Calculated properties

compound	space group	method	λ (r2SCAN, 0.1 holes/atom)	ω_log (r2SCAN, 0.1 holes/atom) [meV]	anisotropic T_c at a doping of 0.1 holes per atom (r2SCAN) [K]	r2SCAN T_c for p-type doping of 0.1 holes per atom [K]
In3GaP4	P-43m	r²SCAN	0.26	16.1	0.0	0.0
SbSiTe3	R-3	r²SCAN	0.23	7.9	0.0	0.0
NaGeSbTe3	P3m1	r²SCAN	0.65	7.2	2.4	2.3
Ba9Ge4O	I4/m	r²SCAN	0.66	7.4	2.7	2.4